Within r2SCAN meta-GGA, Na2Cu2TeO6 [C2/m] is found to have a max. phonon frequency of 715 cm-1, a highest zone-centre LO frequency of 715 cm-1, an average phonon wavenumber of 339 cm-1, a Debye temperature Θ<sub>D</sub> based on the mean phonon frequency ⟨ω⟩ of 651 K, a largest gap in the phonon spectrum of 23 cm-1 and a zero-point energy of 63.1 meV/atom. Conduction-band electrons in TlDyTe2 [R-3m, no. 166] was studied in r2SCAN + spin-orbit coupling (remark: The undoped crystal's own electrons and holes change the coefficient by 10 μV/K or more up to 10¹⁸ per cm³ at 600 K and up to 10¹⁹ at 900 K, and the second set's often at heavier doping and lower temperature too. Those values hang on the gap, and on giving electrons and holes the same relaxation time. r2SCAN usually makes a gap too narrow. In the DFT code and without spin-orbit coupling, HSE06 gives these bands a gap of 0.95 eV), where its thermoelectric power at 900 K and a carrier density of 1e+18 cm⁻³ equals -42 uV/K, its thermoelectric power at 900 K and a carrier density of 1e+19 cm⁻³ equals -477 uV/K, its thermoelectric power at 900 K and a carrier density of 1e+20 cm⁻³ equals -328 uV/K and its thermoelectric power at 900 K and a carrier density of 1e+21 cm⁻³ equals -135 uV/K. monoclinic Cu(C<sub>4</sub>H<sub>4</sub>N<sub>2</sub>)(SCN) [P2<sub>1</sub>] was studied in r2SCAN and r2SCAN+rVV10 (remark: signs depend on the cell's orientation), where its electro-optic coefficient r<sub>32</sub> equals -5.94 pm/V, its electro-optic coefficient r<sub>22</sub> equals 4.16 pm/V, its electro-optic coefficient r<sub>43</sub> equals -3.31 pm/V, its electro-optic coefficient r<sub>12</sub> equals -2.17 pm/V, its electro-optic coefficient r<sub>61</sub> equals 2.01 pm/V and its electro-optic coefficient r<sub>52</sub> equals -1.21 pm/V. Within r2SCAN + spin-orbit coupling, positive charge carriers (holes) in chalcopyrite cadmium germanium arsenide (remark: The undoped crystal's own electrons and holes change the coefficient by 10 μV/K or more up to 10¹⁹ per cm³ at 600 K and up to 10¹⁹ at 900 K, and the second set's often at heavier doping and lower temperature too. Those values, of which some even have their sign reversed, hang on the gap, and on giving electrons and holes the same relaxation time. r2SCAN usually makes a gap too narrow. HSE06 gives these bands a gap of 0.52 eV) is found to have a thermoelectric power at room temperature and a carrier density of 1e+18 cm⁻³ of 300 uV/K, a thermoelectric power at room temperature and a carrier density of 1e+19 cm⁻³ of 163 uV/K, a thermoelectric power at room temperature and a carrier density of 1e+20 cm⁻³ of 89 uV/K and a thermoelectric power at room temperature and a carrier density of 1e+21 cm⁻³ of 39 uV/K. orthorhombic yttrium sesquisulfide [Pnma] was studied in HSE06 + spin-orbit coupling, where its intrinsic electrical conductivity divided by the relaxation time at 900 K equals 0.00062 ×10¹⁸ per Ω m s. hexagonal Mo<sub>3</sub>S<sub>8</sub>W [P-6m2] was studied in r2SCAN and r2SCAN+rVV10 (remark: signs depend on the cell's orientation), where its electro-optic coefficient r<sub>22</sub> equals 0.08 pm/V. Within r2SCAN meta-GGA, Mg3CrN4 [Pmn21] is found to have a max. phonon frequency of 905 cm-1, a highest zone-centre LO frequency of 905 cm-1, an average phonon wavenumber of 442 cm-1, a Debye temperature Θ<sub>D</sub> based on the mean phonon frequency ⟨ω⟩ of 847 K, a largest gap in the phonon spectrum of 95 cm-1 and a zero-point energy of 82.1 meV/atom. Within r2SCAN + spin-orbit coupling, electron transport in rhombohedral scandium(III) chloride [R-3] (remark: The electrons are so heavy that they may hop rather than move in bands, which the calculation assumes) is found to have a peak relaxation-time-normalized power factor at room temperature of 22 ×10¹⁰ W/(m K² s), a peak relaxation-time-normalized power factor at 600 K of 24 ×10¹⁰ W/(m K² s) and a peak relaxation-time-normalized power factor at 900 K of 22 ×10¹⁰ W/(m K² s).